Q: What does LAK on r2SCAN geometries give for an O atom (bonded to 2 In and 1 Ga; 2.50 Å from the defect) at an O vacancy holding two H (charge +2; as one H on metal and a hydroxyl; the missing O was bonded to 2 In and 2 Ga; nearest metals Ga at 1.8 Å, In at 2.0 Å, Ga at 2.4 Å, In at 2.6 Å and In at 3.7 Å) in a-InGaZnO4 obtained at a quenching rate of 270 K ps⁻¹ (remark: such values missed their lab check; a learned potential made the glass)?
A: The C_Q (e²qQ/h) of ¹⁷O is 5.45 MHz.

Task: estimate the LAK on r2SCAN geometries result for an O atom (bonded to 2 Ga and 2 Zn at 1.92 to 2.03 Å) in amorphous indium gallium zinc oxide with an atomic ratio of In:Ga:Zn = 1:3:6 (defect-free, quenched sample 3) (remark: such values missed their lab check; a learned potential made the glass).
Answer: C_Q (e²qQ/h) of ¹⁷O -1.88 MHz

Q: What does LAK on r2SCAN geometries give for an O atom (bonded to 2 In and 1 Ga; 2.78 Å from the defect) at an O vacancy holding one H (charge -1; as H on metal; the missing O was bonded to 2 In and 1 Ga; nearest metals Ga at 1.7 Å, In at 2.3 Å, In at 2.4 Å, Ga at 3.1 Å and In at 3.2 Å) in non-crystalline In-Ga oxide of metal composition In:Ga = 1:1 (remark: such values missed their lab check; a learned potential made the glass; metals trap two of the electrons, and in HSE06 such forms are almost never as stable as charge +1)?
A: The C_Q (e²qQ/h) of ¹⁷O is -5.27 MHz.

Q: What does r2SCAN meta-GGA give for an O atom (bonded to 3 In and 1 Ga; 3.47 Å from the defect) at an O vacancy (charge +2; the missing O was bonded to 3 In and 1 Ga; nearest metals Ga at 2.1 Å, In at 2.5 Å, In at 2.5 Å, In at 2.6 Å and Zn at 2.8 Å) in amorphous indium gallium zinc oxide with an atomic ratio of In:Ga:Zn = 4:1:1 (remark: such values missed their lab check; a learned potential made the glass; the sign means little, as η is near 1)?
A: The C_Q (e²qQ/h) of ¹⁷O is -1.82 MHz and the quadrupolar asymmetry parameter ηQ is 0.93.

Task: estimate the HSE06 on r2SCAN geometries result for an O atom (bonded to 2 In and 1 Zn; to 2 In and 1 Ga without the defect; 1.68 Å from the defect) at interstitial H (charge -1; as a hydroxyl; nearest metals Ga at 2.6 Å, In at 2.7 Å, In at 2.8 Å, In at 2.9 Å and Zn at 2.9 Å) in amorphous indium gallium zinc oxide with an atomic ratio of In:Ga:Zn = 1:4:1 (remark: such values missed their lab check; a learned potential made the glass; metals trap two of the electrons, and in HSE06 such forms are almost never as stable as charge +1; includes a lasting rearrangement of the glass).
Answer: C_Q (e²qQ/h) of ¹⁷O 3.27 MHz

Task: estimate the LAK on r2SCAN geometries result for an O atom (bonded to 2 Ga and 2 Zn at 1.86 to 2.23 Å) in non-crystalline Ga-Zn oxide of metal composition Ga:Zn = 1:1 (defect-free, quenched sample 1) (remark: such values missed their lab check; a learned potential made the glass).
Answer: C_Q (e²qQ/h) of ¹⁷O 4.17 MHz

Q: What does LAK on r2SCAN geometries give for an O atom (bonded to 2 In and 1 Ga; to 3 In and 1 Ga without the defect; 2.28 Å from the defect) at interstitial H (charge -1; as a hydroxyl; nearest metals Ga at 2.4 Å, In at 2.4 Å, Zn at 2.5 Å, Zn at 2.7 Å and In at 3.1 Å) in amorphous indium gallium zinc oxide with an atomic ratio of In:Ga:Zn = 2:2:1 (remark: such values missed their lab check; a learned potential made the glass; metals trap two of the electrons, and in HSE06 such forms are almost never as stable as charge +1; includes a lasting rearrangement of the glass)?
A: The C_Q (e²qQ/h) of ¹⁷O is 3.41 MHz.

Q: What does r2SCAN meta-GGA give for an O atom (bonded to 2 Ga and 1 Zn; 3.64 Å from the defect) at interstitial H (charge -1; as H on metal; nearest metals Zn at 1.5 Å, Ga at 2.1 Å, In at 3.3 Å, Zn at 3.4 Å and Ga at 3.5 Å) in amorphous indium gallium zinc oxide with an atomic ratio of In:Ga:Zn = 1:2:1 (remark: such values missed their lab check; a learned potential made the glass; usually not the lowest form at this charge; includes a lasting rearrangement of the glass)?
A: The C_Q (e²qQ/h) of ¹⁷O is 5.83 MHz and the quadrupolar asymmetry parameter ηQ is 0.38.